DFT results

aqueous conversion of [Co(C2H3O2)(OH)(H2O)4] (octahedral, quartet, ligand bound by 1 carboxyl O) to [Co(C2H3O2)(OH)(H2O)3] (trigonal bipyramidal, quartet, ligand bound by 1 carboxyl O), balanced by liquid water; ligand, in any protonation state: acetate by LC-ωPBE-D3(BJ)/SMD//B3LYP-D4 with no outer waters (remark: not checked against measurements) -> standard Gibbs energy change at 25 °C -8.2 kJ/mol
diamond cubic silicon, complex formed by a Si vacancy and a substitutional C atom, charge -1, spin 1/2, about Cs symmetry, nucleus: Si with 3 Si at 2.37 to 2.49 Å, 3.66 Å from the atom with the most spin, mean of 2 alike by PBEsol on HSE06 geometries -> net spin on the atom (in its Voronoi cell) 0.028 electrons
cubic diamond (carbon), complex formed by a C vacancy and a substitutional N atom, ground-state structure at each charge state q by r2SCAN -> relaxation volume (charge -1, Fermi level at the valence band top) 0.0 Å³, relaxation volume (charge -1, Fermi level at the conduction band bottom) -0.9 Å³, slope of the formation energy with tensile biaxial strain in the (001) plane (charge -1, Fermi level at the valence band top) 2 meV/%, slope of the formation energy with tensile strain under uniaxial stress along [110] (charge -1, Fermi level at the valence band top, minimum over orientations) -40 meV/%, slope of the formation energy with tensile strain under uniaxial stress along [110] (charge -1, Fermi level at the valence band top, maximum over orientations) 41 meV/%
wurtzite AlN containing 66.7 at.% gallium relative to total cations, relaxed lattice parameters and positions (zero stress), one Ga₃₂Al₁₆N₄₈ SQS, no configurational averaging by HSE06 (remark: the same calculation in r2SCAN+rVV10 missed its lab check) -> electromechanical coupling kt² 2.6 %
gas-phase ion-pair formation e⁻ + LaCl3(OMe2) → LaCl2(OMe2)⁺ + Cl⁻ + e⁻ by ωB97M-V//ωB97X-D3(BJ) (remark: not checked against measurements) -> thermochemical threshold energy at 0 K 7.03 eV
slab model of the monoclinic HfO₂ (010) surface (P21/c, free-standing, 6 cation layers), 3 H₂O(ads) per side per cell, cell area 26 Å² by r²SCAN+rVV10 (remark: not checked against measurements) -> change from the bulk in the spacing between cation layers 1 and 2 (counted from the surface, mean of both faces) 0.2 %, change from the bulk in the spacing between cation layers 2 and 3 (counted from the surface, mean of both faces) 0.1 %, change from the bulk in the spacing between cation layers 3 and 4 (counted from the surface, mean of both faces) 0.0 %
A-type lanthanum oxide, O-site F, charge 0, spin 1/2, on the O site with 6 La at a mean 2.73 Å, about C3v symmetry, nucleus: La with 7 O at 2.31 to 2.76 Å, 3.97 Å from the atom with the most spin, mean of 3 alike by PBEsol on HSE06 geometries (remark: this charge is never the stable one; the defect's images may have set the spin's place) -> net spin on the atom (in its Voronoi cell) 0.008 electrons
gas-phase reaction P(SH)3 → P(SH)2 + SH by a collision-limit estimate on ωB97M(2)//PBE0-D3(BJ) (remark: not checked against measurements) -> log10 of an upper bound on the high-pressure rate constant in s⁻¹ (200 °C) -10.2, log10 of an upper bound on the high-pressure rate constant in s⁻¹ (300 °C) -5.3, log10 of an upper bound on the high-pressure rate constant in s⁻¹ (400 °C) -1.8